Simulation summary

Within r2SCAN meta-GGA, Au$_7$Sn [C2/m] is found to have an electrons per atom (filled shells, Au 5d) of 9.7, a band centre from the Fermi level (filled shells, Au 5d) of -4.44 eV, an electrons per atom (filled shells, Sn 5s) of 1.7, a band centre from the Fermi level (filled shells, Sn 5s) of -7.31 eV, an electrons per atom (filled shells, Sn 5p) of 2.8 and a band centre from the Fermi level (filled shells, Sn 5p) of -4.39 eV.
Within r2SCAN meta-GGA, SbTaTi$_2$ [P4/mmm] is found to have a nearest neighbours (Ti–Ta) of 2.86 Å and a nearest neighbours (Ti–Sb) of 2.88 Å.
Within r2SCAN meta-GGA, Li₃PrPm₂Se₆ (lithium praseodymium promethium selenide) [C2/m] is found to have a formation energy of -1.92 eV per atom.
CaLaGa3O7 [P21] was studied in r2SCAN shifted to the HSE06 gap, where its refractive index at 589 nm (along b) equals 1.83, its refractive index at 589 nm (along c) equals 1.83 and its refractive index at 589 nm (along a) equals 1.85.